Relaxed structures from a DFT study of interstitial H near the interface of SiO2 on the polar faces of GaN

They can include metastable forms and reference structures, such as a clean host or a free molecule. Learned potentials proposed many of the starting structures, and made any amorphous part.

A periodic cell (Ga158H13N150O146Si66, charge -1), relaxed in HSE06:
533
Lattice="11.0371 11.4701 0 -11.9201 11.4701 0 0.483 -0.349 25.1699" pbc="T T T"
N -9.176 8.865 0.446
N 2.303 8.862 0.443
N -3.019 7.222 0.51
N -3.466 18.688 0.515
N -6.885 11.131 0.618
N 4.594 11.127 0.614
N -2.095 4.198 0.704
N 3.223 5.745 0.728
N 0.119 6.493 0.728
N -6.067 8.029 0.693
N 5.408 8.024 0.701
N -2.541 15.667 0.707
N 5.808 16.365 0.742
N 2.783 17.218 0.715
N -0.324 17.963 0.726
N -0.769 9.578 0.83
N -5.674 16.361 0.756
N -1.21 21.049 0.836
N -1.165 1.202 0.917
N 1.012 3.481 0.864
N -3.76 10.37 0.855
N 7.72 10.364 0.857
N -10.029 11.944 0.864
N 1.448 11.942 0.851
N -1.609 12.673 0.91
N -4.725 13.409 0.91
N 6.759 13.407 0.901
N 0.567 14.952 0.851
N -7.808 14.203 0.98
N 3.671 14.203 0.962
Ga -7.405 9.365 1.226
Ga 4.071 9.361 1.228
Ga -3.464 5.449 1.264
Ga 1.881 7.076 1.275
Ga -1.223 7.751 1.262
Ga -4.279 8.563 1.331
Ga 7.196 8.559 1.335
Ga -10.45 10.102 1.33
Ga 1.029 10.101 1.322
Ga -3.909 16.915 1.274
Ga 1.439 18.547 1.267
Ga -1.667 19.22 1.26
Ga -2.501 2.447 1.443
Ga -0.354 4.752 1.373
Ga 4.998 6.213 1.383
Ga -5.163 11.598 1.402
Ga 6.317 11.597 1.394
Ga -8.2 12.367 1.37
Ga 3.277 12.365 1.357
Ga -2.944 13.915 1.445
Ga 2.323 15.477 1.431
Ga -0.799 16.221 1.369
Ga 4.558 17.688 1.368
Ga 0.564 1.716 1.512
Ga 2.766 4.007 1.451
Ga -2.024 10.903 1.499
Ga 9.454 10.902 1.503
Ga 0.121 13.185 1.5
Ga -6.04 14.668 1.541
Ga 5.44 14.669 1.52
N -1.225 7.787 3.247
N -7.385 9.332 3.223
N 4.092 9.326 3.224
N 1.458 18.533 3.243
N -1.671 19.259 3.244
N -0.328 4.734 3.326
N -3.414 5.509 3.251
N -6.487 6.27 3.305
N 4.988 6.264 3.321
N 1.901 7.056 3.255
N -4.285 8.549 3.281
N 7.19 8.545 3.284
N -10.455 10.083 3.288
N 1.023 10.079 3.28
N 6.313 11.601 3.348
N -8.239 12.372 3.346
N 3.239 12.369 3.329
N -0.775 16.205 3.321
N -3.861 16.975 3.261
N 0.586 1.689 3.429
N -2.523 2.45 3.391
N 2.771 3.987 3.381
N -2.059 10.857 3.418
N 9.419 10.857 3.422
N -5.165 11.603 3.357
N 0.142 13.157 3.415
N -2.967 13.917 3.392
N 5.433 14.673 3.429
N 2.328 15.46 3.36
N -6.048 14.67 3.451
Ga 0.122 6.535 3.91
Ga -2.969 7.273 3.939
Ga -6.061 8.063 3.923
Ga 5.415 8.058 3.93
Ga -9.126 8.828 3.934
Ga 2.349 8.826 3.936
Ga 2.777 17.256 3.935
Ga -0.32 18.007 3.897
Ga -3.412 18.739 3.941
Ga -1.188 1.181 4.03
Ga 1.003 3.485 4.007
Ga -2.101 4.253 3.966
Ga -5.158 5.009 3.971
Ga 3.218 5.781 3.959
Ga -0.736 9.553 3.953
Ga -3.838 10.327 3.981
Ga 7.637 10.324 3.975
Ga -6.93 11.091 3.973
Ga 4.546 11.088 3.96
Ga -10.004 11.858 3.978
Ga 1.47 11.857 3.965
Ga -1.63 12.65 4.029
Ga -4.722 13.381 4.028
Ga 6.753 13.382 4.008
Ga -7.831 14.159 4.02
Ga 3.647 14.16 3.989
Ga 0.56 14.953 3.991
Ga -2.546 15.716 3.97
Ga -5.602 16.476 3.993
Ga -1.176 21.021 3.952
N 1.006 3.468 5.936
N -2.1 4.252 5.913
N -5.164 5.009 5.912
N 3.235 5.767 5.902
N 0.132 6.529 5.879
N -2.965 7.283 5.897
N -6.046 8.062 5.89
N 5.431 8.052 5.899
N -9.12 8.839 5.892
N 2.355 8.832 5.893
N -0.729 9.565 5.9
N -3.835 10.331 5.931
N 7.641 10.325 5.926
N -6.923 11.098 5.933
N 4.553 11.091 5.917
N -10.015 11.859 5.928
N 1.458 11.856 5.91
N 6.742 13.39 5.939
N 3.65 14.167 5.93
N 0.562 14.939 5.915
N -2.549 15.713 5.916
N -5.61 16.474 5.936
N 2.794 17.25 5.872
N -0.309 18.008 5.86
N -3.41 18.75 5.9
N -1.167 21.034 5.901
N -1.184 1.169 5.973
N -1.628 12.637 5.966
N -4.731 13.391 5.961
N -7.831 14.167 5.969
Ga -0.324 4.739 6.534
Ga 1.911 7.043 6.509
Ga -1.202 7.801 6.543
Ga 9.419 10.825 6.546
Ga 3.216 12.369 6.542
Ga 8.505 13.929 6.536
Ga 5.426 14.694 6.543
Ga 2.326 15.474 6.52
Ga -0.768 16.216 6.508
Ga 1.469 18.517 6.495
Ga -1.645 19.266 6.536
Ga 0.603 1.678 6.573
Ga 2.76 3.998 6.567
Ga -3.419 5.516 6.589
Ga -6.485 6.279 6.553
Ga 4.991 6.274 6.58
Ga 7.194 8.548 6.574
Ga -4.281 8.555 6.571
Ga -7.358 9.32 6.578
Ga 4.117 9.315 6.573
Ga 1.018 10.088 6.577
Ga -2.056 10.83 6.565
Ga -5.154 11.604 6.586
Ga 6.32 11.603 6.564
Ga -8.257 12.365 6.574
Ga 0.155 13.146 6.567
Ga -2.963 13.917 6.568
Ga -6.046 14.687 6.577
Ga -3.86 16.981 6.598
Ga 0.58 21.557 6.578
N 1.937 7.044 8.434
N 2.314 15.495 8.441
N -0.775 16.212 8.432
N 1.491 18.524 8.419
N 0.62 1.668 8.528
N 2.733 4.006 8.505
N -0.326 4.716 8.474
N -3.435 5.509 8.548
N -6.473 6.273 8.505
N 5 6.267 8.54
N -1.205 7.803 8.492
N -4.271 8.556 8.527
N 7.205 8.554 8.537
N 4.135 9.314 8.543
N 1.019 10.094 8.542
N -2.038 10.814 8.505
N 9.439 10.814 8.491
N -5.142 11.61 8.537
N 6.333 11.609 8.515
N -8.261 12.366 8.526
N 3.217 12.375 8.481
N 0.176 13.147 8.509
N -2.966 13.906 8.497
N 8.492 13.925 8.46
N -6.051 14.69 8.525
N 5.421 14.702 8.485
N -1.656 19.274 8.485
N -7.343 9.323 8.55
N -3.879 16.978 8.556
N 0.579 21.565 8.551
Ga 0.165 6.525 9.004
Ga 9.836 12.644 9.012
Ga 3.621 14.203 9.034
Ga -0.278 17.999 8.999
Ga -2.097 4.223 9.125
Ga 2.335 8.801 9.136
Ga 4.553 11.136 9.113
Ga -1.614 12.624 9.097
Ga 6.732 13.42 9.121
Ga -7.851 14.196 9.077
Ga 0.563 14.967 9.109
Ga -2.523 15.692 9.122
Ga 2.79 17.25 9.144
Ga 1.899 20.269 9.138
Ga 0.987 3.461 9.19
Ga 3.224 5.773 9.181
Ga -2.956 7.285 9.194
Ga -6.01 8.02 9.187
Ga 5.467 8.024 9.206
Ga -0.73 9.556 9.231
Ga -3.794 10.337 9.188
Ga 7.679 10.341 9.163
Ga -6.907 11.134 9.155
Ga -10 11.863 9.237
Ga 1.479 11.873 9.217
Ga -4.725 13.407 9.171
Ga 5.83 16.458 9.23
Ga -3.4 18.749 9.204
Ga -1.171 21.015 9.203
Ga -5.64 16.451 9.254
N 0.228 6.517 10.869
N 9.802 12.656 10.887
N 3.568 14.235 10.913
N -0.218 18.019 10.865
N -1.596 12.611 10.979
N -7.909 14.222 10.959
N 0.53 15.009 11.041
N -2.53 15.685 11.042
N -2.111 4.204 11.059
N 3.237 5.764 11.101
N -9.1 8.812 11.086
N 2.378 8.803 11.08
N -3.75 10.339 11.114
N 7.746 10.369 11.109
N 4.55 11.152 11.089
N -4.75 13.407 11.123
N 6.693 13.429 11.066
N 2.811 17.266 11.056
N 0.909 3.429 11.21
N -2.957 7.263 11.168
N -6.002 8.032 11.183
N 5.487 8.05 11.223
N -0.687 9.488 11.245
N -6.912 11.145 11.151
N 1.524 11.883 11.224
N 5.784 16.428 11.242
N -3.406 18.737 11.186
N -1.137 20.962 11.229
N -9.979 11.871 11.298
N -5.687 16.421 11.267
Ga -7.338 9.329 11.454
Ga 4.13 9.346 11.455
Ga -0.369 4.844 11.606
Ga -0.781 16.315 11.589
Ga 0.444 1.573 11.694
Ga -1.119 7.611 11.66
Ga 9.541 10.911 11.667
Ga 6.361 11.633 11.683
Ga 3.309 12.525 11.705
Ga 0.13 13.211 11.673
Ga -2.924 13.885 11.679
Ga 8.487 13.887 11.652
Ga -6.168 14.572 11.731
Ga 5.282 14.592 11.706
Ga 2.295 15.502 11.73
Ga -1.569 19.069 11.671
Ga 2.732 3.996 11.787
Ga -3.45 5.449 11.759
Ga 1.901 7.007 11.775
Ga -1.983 10.879 11.81
Ga -5.075 11.609 11.783
Ga -8.154 12.511 11.754
Ga -3.869 16.899 11.778
Ga 1.468 18.47 11.762
Ga -4.229 8.597 11.856
Ga 7.271 8.62 11.88
Ga 1.092 10.063 11.888
Ga 4.473 17.741 11.95
Ga 0.642 21.493 11.911
Ga 4.921 6.265 11.964
O -0.848 6.025 13.063
O -1.267 17.47 13.075
O 10.509 11.797 13.176
O -7.046 13.478 13.211
O 4.425 13.532 13.186
H 2.741 3.928 13.316
H 1.679 6.928 13.287
H 2.309 15.448 13.257
H 1.275 18.369 13.275
O 6.2 11.339 13.427
O -0.103 13.374 13.44
O 8.509 13.47 13.415
O -2.777 13.638 13.445
O -3.291 5.277 13.546
O -5.095 11.334 13.54
O 1.473 9.764 13.632
O -1.663 11.239 13.571
O -3.703 16.726 13.562
O -4.318 8.787 13.655
O 7.373 8.963 13.669
O 0.882 21.104 13.657
O 4.758 6.394 13.79
O 4.297 17.842 13.775
Si -1.51 12.797 14.02
Si -1.883 5.567 14.242
Si 9.376 12.399 14.239
Si -2.298 17.024 14.27
Si 7.054 10.382 14.386
Si -4.551 10.156 14.502
O 8.484 11.131 14.733
Si -6.99 13.842 14.817
Si 4.46 13.898 14.792
O 3.087 8.048 14.948
O -8.335 8.087 14.937
Si -9.222 9.439 14.938
Si 2.34 9.483 14.939
O -5.884 15.042 14.902
O 5.579 15.088 14.902
O -1.354 4.251 14.995
O 3.526 10.598 14.971
O -8.179 10.695 14.957
Si 3.888 6.659 15.125
O -1.782 15.784 15.135
Si 3.446 18.128 15.118
H -3.322 10.548 15.176
O 2.798 5.451 15.32
O -1.894 6.817 15.272
O -8.439 14.352 15.326
O 3.011 14.399 15.29
O 2.313 16.961 15.315
O -2.362 18.32 15.253
O -0.909 1.671 15.46
O -5.722 10.029 15.647
O -1.418 13.166 15.613
O 0.959 3.481 15.695
O 6.087 10.268 15.694
O -6.572 12.59 15.734
O 4.91 12.665 15.724
Si -0.608 3.189 15.945
Si 2.473 3.993 15.93
O 0.503 15.007 15.899
O -4.12 5.781 16.038
Si -6.944 11.024 15.964
Si 4.708 11.075 15.969
Si 2.026 15.5 15.955
O -4.603 17.28 16.019
Si -1.064 14.682 16.073
Si 6.312 15.736 16.192
Si -5.177 15.751 16.179
O 1.462 9.583 16.28
O 0.974 20.936 16.301
Si -2.985 6.889 16.448
Si -3.453 18.377 16.429
O -6.731 6.719 16.541
O 4.739 6.768 16.544
O -3.366 8.445 16.709
O 8.116 8.476 16.687
O 7.437 14.71 16.723
O -1.056 9.82 16.839
O -4.06 14.755 16.757
O -1.503 21.31 16.892
O -6.344 15.896 17.3
O 5.188 15.877 17.35
O -1.153 3.307 17.485
O 2.605 4.079 17.516
Si -2.528 9.608 17.482
Si 0.423 9.581 17.485
Si 8.94 9.607 17.514
O -7.418 10.795 17.492
O 4.232 10.797 17.489
O 2.327 15.599 17.519
Si -0.03 21.018 17.527
O -1.629 14.811 17.608
O -3.446 10.927 17.675
O 8.036 10.932 17.711
Si 5.227 5.913 17.854
O -2.362 6.403 17.861
Si 4.817 17.374 17.868
O -2.864 17.876 17.854
Si -2.681 3.16 18.061
Si -3.171 14.647 18.111
O 0.495 8.158 18.285
O 0.01 19.61 18.345
O -10.622 10.763 18.525
O 0.821 10.785 18.514
O -4.875 6.411 18.678
O 6.552 6.412 18.69
O 8.114 13.25 18.849
Si 2.706 4.839 18.916
O 4.024 5.786 18.922
O -3.453 13.252 18.859
Si 2.327 16.326 18.933
O -2.144 9.182 19.005
O 9.297 9.155 19.032
Si -7.131 11.263 19.01
Si 4.4 11.286 19.019
Si -3.989 11.739 18.983
Si 7.523 11.759 19.021
O 3.644 17.28 18.977
O -3.143 4.322 19.103
Si -3.352 5.932 19.057
O -5.577 11.663 19.11
Si -3.839 17.413 19.066
O 1.417 5.782 19.178
O 5.936 11.745 19.186
O -3.651 15.805 19.153
O 1.016 17.246 19.175
O -7.968 12.623 19.296
O 3.506 12.617 19.263
Si 0.962 7.285 19.569
Si 0.514 18.722 19.601
O 2.834 3.633 19.967
O -7.529 10.03 20.009
O 3.976 10.046 20
Si 0.692 11.306 20.047
O 2.413 15.104 19.969
Si -10.777 11.296 20.054
O 2.251 8.011 20.215
O 1.611 1.357 20.298
Si -2.099 10.091 20.348
O -3.399 11.04 20.329
O 1.175 12.833 20.291
Si 2.647 13.546 20.282
Si -8.842 13.55 20.3
O 1.787 19.468 20.258
O -2.885 6.591 20.448
Si 9.386 10.075 20.367
O 8.1 11.044 20.364
O -3.358 18.089 20.447
O -0.846 11.1 20.48
O 10.637 11.088 20.459
O -0.266 7.134 20.637
O -0.716 18.532 20.66
Si -8.668 9.34 20.942
Si 2.825 9.349 20.919
O -9.879 10.404 21.05
O 1.609 10.406 21.023
Si -1.729 7.355 21.283
Si -2.177 18.804 21.291
O -2.035 8.936 21.463
O -2.434 20.394 21.481
O 3.498 13.635 21.652
O -8.002 13.653 21.676
O -6.578 11.522 22.349
O 4.91 11.511 22.349
O 3.219 8.914 22.441
O -8.261 8.919 22.463
O -1.836 6.763 22.814
Si 4.381 12.948 22.797
Si -7.107 12.956 22.808
O -2.295 18.211 22.818
O -5.761 8.974 23.421
O 5.714 8.965 23.426
O 4.931 4.508 23.506
O -0.422 4.61 23.547
O 1.126 7.649 23.529
O 4.489 15.974 23.494
O 0.675 19.127 23.538
O -1.683 2.241 23.623
O -3.114 4.414 23.639
O 2.334 5.046 23.576
O -5.9 13.73 23.569
O -2.128 13.713 23.622
O 5.586 13.727 23.557
O -3.56 15.884 23.649
O -0.864 16.078 23.552
O 1.894 16.529 23.563
O -4.505 6.579 23.66
O 6.964 6.572 23.669
O 0.68 12.651 23.742
O 1.122 1.188 23.755
O 4.263 6.928 23.823
O -3.168 8.649 23.84
O 8.312 8.642 23.838
Si 2.298 8.698 23.779
Ga -5.878 10.715 23.79
O -1.574 10.659 23.84
Ga 5.602 10.706 23.793
O 9.907 10.657 23.845
O -4.134 11.234 23.823
O 7.347 11.224 23.824
O 3.834 18.4 23.814
Si 1.847 20.174 23.793
Ga 0.77 5.901 23.939
Si -2.953 7.066 23.941
O -9.821 10.209 23.888
O 1.668 10.203 23.874
O 3.255 12.515 23.95
Ga 0.327 17.373 23.936
Si -3.403 18.527 23.948
O -8.224 12.514 23.965
Ga -5.319 15.482 23.973
Ga 6.161 15.483 23.959
Ga -0.622 0.897 24.115
Si -1.684 3.778 24.051
Si 3.78 5.395 24.103
Si -5.741 7.574 24.095
Si 5.729 7.566 24.104
Ga -1.065 12.368 24.107
Si -2.128 15.248 24.055
Si 3.342 16.87 24.091
Si -3.037 10.179 24.259
Si 8.444 10.171 24.261
Si -9.604 11.754 24.278
Si 1.876 11.751 24.265
H 1.508 3.075 25.013
H -0.343 9.349 24.986
H 7.219 13.02 25.047
H 1.056 14.547 25
H -0.781 20.823 24.991
H -4.272 13.024 25.056
H -7.245 13.868 25.135
H 4.233 13.866 25.118
